DFT results

Ta$_2$NbIn$_2$Se$_6$(10-11) [R32], 10.1 Å film; DFT (PBEsol); E$_{vac}$ − E$_F$: 4.18 eV